First-principles data

With transition-state theory on optB88-vdW//r2SCAN+rVV10, we obtain for the reaction [C2F3O2]* + HfCl4 → Cl* + [C2F3O2]HfCl3 at a full inhibitor layer of CF3COOH (bound by CF3COOH + OH* → C2O2F3* + H2O; 3.4 per nm²) on amorphous SiO2 with 4.1 OH per nm² (1.45 nm² cell, gas at 10 Pa) (remark: not checked against measurements; an unconfirmed saddle; one patch of a glass that a learned potential made; the slab has a lower form; with estimated vibrations) a log10 of the site-normalized net reaction rate in s⁻¹ at 150 °C, with competing channels neglected of -6.5, a log10 of the site-normalized net reaction rate in s⁻¹ at 250 °C, with competing channels neglected of -5.5 and a log10 of the site-normalized net reaction rate in s⁻¹ at 350 °C, with competing channels neglected of -4.7.